compound & case & functional & remark & result \\
\hline
amorphous Si3N4 with 4.3 NH2 and 4.3 NH per nm² & (cyclopentadienyl)tris(dimethylamido)hafnium adsorbed on a full inhibitor layer of butanoic acid (bound by nPrCOOH + NH2* → C4H7O2* + NH3; 4.3 per nm²), less one molecule per cell,, 1.16 nm² cell & r2SCAN+rVV10 & one patch of a glass that a learned potential made; the slab has a lower form & interatomic distance of the closest molecule–inhibitor hydrogen–hydrogen pair 2.08 angstrom; h(Hf) of the precursor above the uppermost heavy atom of the unperturbed layer 1.2 angstrom; net charge of the adsorbed molecule by Bader charge analysis 0.02 e \\
hydroxylated monoclinic HfO2(-111) surface with 2.3 terminal and 2.3 bridging OH groups per nm² & reaction O-H* + Ru(EtCp)2 → O-Ru(EtCp)* + EtCpH (Ru(EtCp)2 = bis(ethylcyclopentadienyl)ruthenium) at a full inhibitor layer of aniline (bound by aniline + OH* → C6H6N* + H2O; 4.6 per nm²), less one molecule per cell,, at a gas pressure of 10 Pa, in a 1.31 nm² simulation cell & transition-state theory on rev-vdW-DF2//r2SCAN+rVV10 & not checked against measurements; from a constrained structure, not a true saddle; the final products' energy is unknown; with estimated vibrations & log10 of the site-normalised net rate (s⁻¹) at 150 °C, parallel reactions not considered -69.6; log10 of the site-normalised net rate (s⁻¹) at 250 °C, parallel reactions not considered -56.5; log10 of the site-normalised net rate (s⁻¹) at 350 °C, parallel reactions not considered -47.6 \\
0.50 ML O/Mo(110) in the (2×1) phase (3-fold hollow sites) & bis(ethylcyclopentadienyl)ruthenium adsorbed on a full inhibitor layer of butanethiol (bound by BuSH → C4H9S* + ½ H2; 5.0 per nm²), less one molecule per cell,, 1.82 nm² of surface per supercell & transition-state theory on rev-vdW-DF2//r2SCAN+rVV10 & not checked against measurements; a better pose may have been missed; the reference layer relaxed to a lower form; with estimated vibrations & log10 of the molecular desorption rate constant in s⁻¹ at 150 °C 12.8 \\
bare Cu(111) & reaction C8H18O3P* + H2O → OctPO3H2 + OH* at a full inhibitor layer of octylphosphonic acid (bound by OctPO3H2 → PC8H18O3* + ½ H2; 5.4 per nm²), 1.48 nm² cell, gas at 10 Pa & transition-state theory on optB88-vdW//r2SCAN+rVV10 & r2SCAN+rVV10 missed its lab check on layers' densities and losses; a higher saddle may lie on the way; an unconfirmed saddle; includes a rearrangement of the surface; other bonds change too; with estimated vibrations & log10 of the site-normalised net rate (s⁻¹) at 150 °C, parallel reactions not considered -12.1; log10 of the site-normalised net rate (s⁻¹) at 250 °C, parallel reactions not considered -7.7; log10 of the site-normalised net rate (s⁻¹) at 350 °C, parallel reactions not considered -4.8; log10 of the site-normalised net rate (s⁻¹) at 450 °C, parallel reactions not considered -3.5 \\
OH-terminated disordered RuO2 layer on Ru(0001) at 3.8 OH/nm², modelling native ruthenium oxide & reaction Ru(tmm)(CO)3 → Ru(tmm)(CO)2* + CO (Ru(tmm)(CO)3 = tricarbonyl(trimethylenemethane)ruthenium) at a full inhibitor layer of acetylacetone (enol) (bound by Hacac + OH* → C5H7O2* + H2O; 2.5 per nm²), 1.57 nm² of surface per supercell & r2SCAN+rVV10 & not checked against measurements; one patch of a glass that a learned potential made & energy of the separated products relative to the separated reactants -0.35 eV \\
pristine Ru(0001) & reaction Ir(MeCp)(chd) → C12H14Ir* + H* (by C-H scission; Ir(MeCp)(chd) = (1,3-cyclohexadiene)(methylcyclopentadienyl)iridium), at a gas pressure of 10 Pa, in a 1.01 nm² simulation cell & transition-state theory on rev-vdW-DF2//r2SCAN+rVV10 & this method missed its lab check on sticking probabilities; a higher saddle may lie on the way; assumes that the H is carried off; crowded by its periodic images; the adsorbed molecule has a nearly broken bond; with estimated vibrations & log10 of the site-normalised net rate (s⁻¹) at 150 °C, parallel reactions not considered 2.1; log10 of the site-normalised net rate (s⁻¹) at 250 °C, parallel reactions not considered 3.9; log10 of the site-normalised net rate (s⁻¹) at 350 °C, parallel reactions not considered 4.0; log10 of the site-normalised net rate (s⁻¹) at 450 °C, parallel reactions not considered 4.0 \\
AlN(0001), with NH2 on three in four of the top Al atoms and NH3 on the rest, carrying the product of Mo(MeCp)(CO)2(NO) → Mo(MeCp)(CO)(NO)* + CO & H2 adsorbed, at a gas pressure of 10 Pa, in a 1.00 nm² simulation cell & transition-state theory on ωB97M-V//r2SCAN+rVV10 & not checked against measurements; the polar slab has an unscreened field & log10 of the fractional coverage of physisorbed or chemisorbed intact molecules in equilibrium with the gas at 250 °C, not counting reactions -6.9 \\
pristine W(110) & reaction Hf(MeCp)2Me2 → Hf(MeCp)Me2* + MeCp* (Hf(MeCp)2Me2 = dimethylbis(methylcyclopentadienyl)hafnium) at a full inhibitor layer of acetic acid (bound by AcOH → C2H3O2* + ½ H2; 7.4 per nm²), less one molecule per cell,, 1.48 nm² of surface per supercell & optB88-vdW//r2SCAN+rVV10 & not checked against measurements; a surface atom is drawn up, over an unknown barrier; from a constrained structure, not a true saddle; the inhibitors move aside, over an unknown barrier & apparent activation energy relative to the separated reactants 5.97 eV \\
F-terminated TiN(111) (a full F monolayer on the sites of the next N layer) & reaction F* + MoOCl4 → Cl* + MoOFCl3, 0.93 nm² of surface per supercell & optB88-vdW//r2SCAN+rVV10 & r2SCAN+rVV10 missed its lab check on barriers; a lower path may exist; a structure isn't fully relaxed; includes a rearrangement of the surface; its electronic state is in doubt; other bonds change too; the path was followed in a higher electronic state; the saddle may be that of another motion & activation energy from the adsorbed state 0.38 eV \\
amorphous SiO2 surface with an OH density of 4.1 nm⁻² & reaction O-[C3H9Si]* + GaCl3 → O-GaCl2* + [C3H9Si]Cl at a full inhibitor layer of (dimethylamino)trimethylsilane (bound by SiMe3(NMe2) + H* → SiC3H9* + C2H7N; 2.8 per nm²), at a gas pressure of 10 Pa, in a 1.45 nm² simulation cell & transition-state theory on ωB97M-V//r2SCAN+rVV10 & not checked against measurements; one patch of a glass that a learned potential made; the slab has a lower form; with estimated vibrations & log10 of the site-normalised net rate (s⁻¹) at 150 °C, parallel reactions not considered -9.7; log10 of the site-normalised net rate (s⁻¹) at 250 °C, parallel reactions not considered -8.0; log10 of the site-normalised net rate (s⁻¹) at 350 °C, parallel reactions not considered -6.9 \\
amorphous MoO3, OH coverage 4.1 nm⁻² (native MoOx model) & bis(ethylcyclopentadienyl)ruthenium adsorbed on a full inhibitor layer of 3-hexyne (bound by hexyne + H* → C6H11*; 2.7 per nm²), 1.46 nm² of surface per supercell & optB88-vdW//r2SCAN+rVV10 & not checked against measurements; one patch of a glass that a learned potential made & ΔE_ads for the molecularly adsorbed state (negative = stable) -0.93 eV \\
a-Al2O3:OH (7.2 per nm²) with Ru(chd)(CO)2* from the Ru(chd)(CO)3 → Ru(chd)(CO)2* + CO step & reaction Ru(chd)(CO)2* + H2 → Ru(chd)(CO)2(H2) (which leaves the surface), 1.11 nm² of surface per supercell & ωB97M-V//r2SCAN+rVV10 & not checked against measurements; one patch of a glass that a learned potential made; the saddle may be that of another motion; the slab has a lower form & activation energy from the adsorbed state 0.76 eV; apparent activation energy relative to the separated reactants 0.63 eV \\
pristine Ir(111) & reaction Hf(NMe2)4 → C8H23HfN4* + H* (by C-H scission; Hf(NMe2)4 = tetrakis(dimethylamido)hafnium) at a full inhibitor layer of aniline (bound by aniline → aniline*; 1.3 per nm²), at a gas pressure of 10 Pa, in a 1.59 nm² simulation cell & transition-state theory on optB88-vdW//r2SCAN+rVV10 & not checked against measurements; an unconfirmed saddle; assumes that the H is carried off; with estimated vibrations & log10 of the site-normalised net rate (s⁻¹) at 150 °C, parallel reactions not considered -1.0; log10 of the site-normalised net rate (s⁻¹) at 250 °C, parallel reactions not considered -2.1; log10 of the site-normalised net rate (s⁻¹) at 350 °C, parallel reactions not considered -2.9 \\
hydroxylated rutile SnO2(110) surface, terminal OH density 4.7 nm⁻² and bridging OH density 4.7 nm⁻² & reaction O-H* + RuCp2 → O-Ru(C5H5)* + CpH (RuCp2 = bis(cyclopentadienyl)ruthenium), 1.29 nm² of surface per supercell & HSE06-D3(BJ)//r2SCAN+rVV10 & r2SCAN+rVV10 missed its lab check on barriers; other bonds change too; sensitive to the slab's thickness & apparent activation energy relative to the separated reactants 1.16 eV \\
clean TiSi2(001) with the C54 structure & reaction C4H9S* + H2 → BuSH + H* at a full inhibitor layer of butanethiol (bound by BuSH → C4H9S* + H*; 5.1 per nm²), at a gas pressure of 10 Pa, in a 1.57 nm² simulation cell & transition-state theory on optB88-vdW//r2SCAN+rVV10 & r2SCAN+rVV10 missed its lab check on layers' densities and losses; the slab has a lower form & kB T² d ln k_des/dT for the gaseous product at 250 °C 1.52 eV; base-10 logarithm of the product desorption rate constant in s⁻¹ at 250 °C 3.4 \\
clean NiAl(110) surface & reaction Ru(tmm)(CO)3 → C7H5O3Ru* + H* (by C-H scission; Ru(tmm)(CO)3 = tricarbonyl(trimethylenemethane)ruthenium), 0.92 nm² of surface per supercell & optB88-vdW//r2SCAN+rVV10 & r2SCAN+rVV10 missed its lab check on barriers; a higher saddle may lie on the way & apparent activation energy relative to the separated reactants -0.20 eV \\